Simulation summary

With rev-vdW-DF2, we obtain for GeTe [F-43m] a total energy with respect to the NaCl-type structure of 292.5 meV/atom.